Computed values

Task: estimate the HSE06 result for ScNaNbVO7 (P1, triclinic).
Answer: mean distance from Nb to its 4 nearest neighbours 1.860 Å

Q: What does r²SCAN give for Cd2Nb2O7 (C2/m, monoclinic)?
A: The mean distance from Nb to its 4 nearest neighbours is 1.870 Å.

Q: What does r²SCAN give for Ti2NbRh2Cu2Al (Pmm2, orthorhombic)?
A: The mean distance from Nb to its 4 nearest neighbours is 2.634 Å.